Calculated properties

- Sc4GaPSe2 (P2/m, monoclinic): r2SCAN shear modulus 51.8 GPa, modulus of elasticity 129 GPa, Poisson's coefficient ν 0.24, D_calc 4.50 g/cm³, bulk modulus under hydrostatic loading 83.3 GPa, universal anisotropy index A^U 0.62
- Y6MgSi2S14 (P3): r2SCAN shear modulus 37.0 GPa, modulus of elasticity 94.7 GPa, Poisson's coefficient ν 0.28, D_calc 3.68 g/cm³, bulk modulus under hydrostatic loading 71.9 GPa, universal anisotropy index A^U 0.63 [measured: Y6MgSi2S14 (hexagonal, P63): density 3.745 g/cm³ (single crystal, calculated from X-ray cell)]
- NbTe4 (P4/mcc, tetragonal): r2SCAN+rVV10 shear modulus 24.9 GPa, modulus of elasticity 62.6 GPa, Poisson's coefficient ν 0.25, D_calc 6.81 g/cm³, bulk modulus under hydrostatic loading 42.5 GPa, universal anisotropy index A^U 1.0
- NiPt4Al (Cmmm, orthorhombic): r2SCAN shear modulus 89.0 GPa, modulus of elasticity 238 GPa, Poisson's coefficient ν 0.33, D_calc 16.9 g/cm³, bulk modulus under hydrostatic loading 238 GPa, universal anisotropy index A^U 0.54
- orthorhombic Gd2Mo3O12: r2SCAN shear modulus 28.9 GPa, modulus of elasticity 71.0 GPa, Poisson's coefficient ν 0.23, D_calc 4.53 g/cm³, bulk modulus under hydrostatic loading 41.6 GPa, universal anisotropy index A^U 0.19 [measured: Gd2Mo3O12 (phase not stated): density 4.6 g/cm³]
- C8H8N6NiS2 (P2_1/c, monoclinic): r2SCAN+rVV10 shear modulus 8.6 GPa, modulus of elasticity 21.9 GPa, Poisson's coefficient ν 0.27, D_calc 1.89 g/cm³, bulk modulus under hydrostatic loading 15.4 GPa, universal anisotropy index A^U 1.4
- La6AuIn2 (P-62m): r2SCAN shear modulus 16.1 GPa, modulus of elasticity 42.0 GPa, Poisson's coefficient ν 0.31, D_calc 7.10 g/cm³, bulk modulus under hydrostatic loading 35.5 GPa, universal anisotropy index A^U 0.45
- ScNi4Zn8 (I4/mmm, tetragonal): r2SCAN shear modulus 57.3 GPa, modulus of elasticity 150 GPa, Poisson's coefficient ν 0.31, D_calc 7.69 g/cm³, bulk modulus under hydrostatic loading 129 GPa, universal anisotropy index A^U 0.97
- SrHCl (P4/nmm, tetragonal): r2SCAN shear modulus 26.2 GPa, modulus of elasticity 65.2 GPa, Poisson's coefficient ν 0.24, D_calc 3.51 g/cm³, bulk modulus under hydrostatic loading 42.4 GPa, universal anisotropy index A^U 0.24 [measured: density 3.52 g/cm³ (PbFCl type)]
- Cs2TlVF6 (R-3m, rhombohedral): r2SCAN+U shear modulus 15.0 GPa, modulus of elasticity 40.2 GPa, Poisson's coefficient ν 0.34, D_calc 5.36 g/cm³, bulk modulus under hydrostatic loading 40.6 GPa, universal anisotropy index A^U 1.1 [measured: Cs2TlVF6 (elpasolite, Fm-3m): density 5.38 g/cm³ (powder)]
- Y3InO (C2/c, monoclinic): r2SCAN shear modulus 32.0 GPa, modulus of elasticity 82.5 GPa, Poisson's coefficient ν 0.29, D_calc 5.49 g/cm³, bulk modulus under hydrostatic loading 64.9 GPa, universal anisotropy index A^U 2.5
- BaAsS3 (P2_1/c, monoclinic): r2SCAN+rVV10 shear modulus 12.8 GPa, modulus of elasticity 33.4 GPa, Poisson's coefficient ν 0.30, D_calc 3.77 g/cm³, bulk modulus under hydrostatic loading 27.9 GPa, universal anisotropy index A^U 1.1
- Y2Pd2Zn3 (C2/m, monoclinic): r2SCAN shear modulus 33.8 GPa, modulus of elasticity 90.6 GPa, Poisson's coefficient ν 0.34, D_calc 7.43 g/cm³, bulk modulus under hydrostatic loading 93.4 GPa, universal anisotropy index A^U 1.2
- CrPt2Cu (I4/mmm, tetragonal): r2SCAN shear modulus 92.8 GPa, modulus of elasticity 242 GPa, Poisson's coefficient ν 0.31, D_calc 15.1 g/cm³, bulk modulus under hydrostatic loading 207 GPa, universal anisotropy index A^U 0.58
- C12H10Eu2O16 (P-1, triclinic): r2SCAN+rVV10 shear modulus 20.7 GPa, modulus of elasticity 53.8 GPa, Poisson's coefficient ν 0.30, D_calc 2.95 g/cm³, bulk modulus under hydrostatic loading 35.9 GPa, universal anisotropy index A^U 4.1
- La2RuAgZn (P2_1/m, monoclinic): r2SCAN shear modulus 11.9 GPa, modulus of elasticity 33.1 GPa, Poisson's coefficient ν 0.39, D_calc 7.55 g/cm³, bulk modulus under hydrostatic loading 51.1 GPa, universal anisotropy index A^U 2.9
- U2Co2In (P4/mbm, tetragonal): r2SCAN shear modulus 22.4 GPa, modulus of elasticity 62.0 GPa, Poisson's coefficient ν 0.38, D_calc 12.6 g/cm³, bulk modulus under hydrostatic loading 85.7 GPa, universal anisotropy index A^U 12
- Ca5Ag4Au (P4/mmm, tetragonal): r2SCAN shear modulus 16.7 GPa, modulus of elasticity 44.3 GPa, Poisson's coefficient ν 0.33, D_calc 5.57 g/cm³, bulk modulus under hydrostatic loading 42.7 GPa, universal anisotropy index A^U 0.15
- Ag2WSe4 (I-42m, tetragonal): r2SCAN+rVV10 shear modulus 14.3 GPa, modulus of elasticity 35.8 GPa, Poisson's coefficient ν 0.26, D_calc 6.38 g/cm³, bulk modulus under hydrostatic loading 21.5 GPa, universal anisotropy index A^U 1.2
- Mg2AgGe2 (P4/mbm, tetragonal): r2SCAN shear modulus 22.4 GPa, modulus of elasticity 60.4 GPa, Poisson's coefficient ν 0.35, D_calc 5.24 g/cm³, bulk modulus under hydrostatic loading 67.2 GPa, universal anisotropy index A^U 1.2
- YZn2P2 (P-3m1, trigonal): r2SCAN shear modulus 41.2 GPa, modulus of elasticity 107 GPa, Poisson's coefficient ν 0.30, D_calc 5.06 g/cm³, bulk modulus under hydrostatic loading 90.2 GPa, universal anisotropy index A^U 0.50
- InGa5Al (P4/mmm): r2SCAN shear modulus 10.0 GPa, modulus of elasticity 28.3 GPa, Poisson's coefficient ν 0.41, D_calc 5.95 g/cm³, bulk modulus under hydrostatic loading 52.8 GPa, universal anisotropy index A^U 0.85
- YPd5Sn2 (Immm, orthorhombic): r2SCAN shear modulus 33.6 GPa, modulus of elasticity 92.6 GPa, Poisson's coefficient ν 0.38, D_calc 9.42 g/cm³, bulk modulus under hydrostatic loading 124 GPa, universal anisotropy index A^U 1.0
- VRh2Zn (Pmmm, orthorhombic): r2SCAN shear modulus 78.1 GPa, modulus of elasticity 209 GPa, Poisson's coefficient ν 0.34, D_calc 9.95 g/cm³, bulk modulus under hydrostatic loading 216 GPa, universal anisotropy index A^U 1.6
- Hf2Pd2InSb (I-42d, tetragonal): r2SCAN shear modulus 60.1 GPa, modulus of elasticity 157 GPa, Poisson's coefficient ν 0.30, D_calc 10.6 g/cm³, bulk modulus under hydrostatic loading 131 GPa, universal anisotropy index A^U 0.16
- Sr4GeP4 (P-43n): r2SCAN+rVV10 shear modulus 32.9 GPa, modulus of elasticity 81.7 GPa, Poisson's coefficient ν 0.24, D_calc 3.74 g/cm³, bulk modulus under hydrostatic loading 53.1 GPa, universal anisotropy index A^U 0.08
- K2CoF4 (C2/m, monoclinic): r2SCAN+U shear modulus 24.1 GPa, modulus of elasticity 62.8 GPa, Poisson's coefficient ν 0.30, D_calc 3.29 g/cm³, bulk modulus under hydrostatic loading 53.2 GPa, universal anisotropy index A^U 0.52 [measured: K2CoF4 (I4/mmm): density 3.22 g/cm³]
- Cd2(SO4)(OH)2 (C2/c, monoclinic): r2SCAN shear modulus 25.7 GPa, modulus of elasticity 69.0 GPa, Poisson's coefficient ν 0.34, D_calc 4.52 g/cm³, bulk modulus under hydrostatic loading 72.4 GPa, universal anisotropy index A^U 0.40 [measured: density 4.56 g/cm³ (β)]
- V5RuGe2 (P-4m2, tetragonal): r2SCAN shear modulus 122 GPa, modulus of elasticity 308 GPa, Poisson's coefficient ν 0.26, D_calc 7.90 g/cm³, bulk modulus under hydrostatic loading 217 GPa, universal anisotropy index A^U 0.11
- L12 Hf3Al: r2SCAN shear modulus 70.7 GPa, modulus of elasticity 175 GPa, Poisson's coefficient ν 0.24, D_calc 11.6 g/cm³, bulk modulus under hydrostatic loading 113 GPa, universal anisotropy index A^U 0.47
- CoRh2Ga3 (P4/mmm, tetragonal): r2SCAN shear modulus 84.6 GPa, modulus of elasticity 222 GPa, Poisson's coefficient ν 0.31, D_calc 10.1 g/cm³, bulk modulus under hydrostatic loading 196 GPa, universal anisotropy index A^U 0.15
- Zr2Fe2Ir2GaAl (P-4m2, tetragonal): r2SCAN shear modulus 61.6 GPa, modulus of elasticity 165 GPa, Poisson's coefficient ν 0.34, D_calc 10.4 g/cm³, bulk modulus under hydrostatic loading 172 GPa, universal anisotropy index A^U 1.1